DFT results

When a neutral Sn-on-Si antisite (SnSi) (site 2 of 2) in SnSi<sub>2</sub>Ge<sub>3</sub> (space group #4) (24-atom supercell) is calculated with PBEsol, the density of states within about 0.4 eV of the Fermi energy is 0.111 states/eV per atom.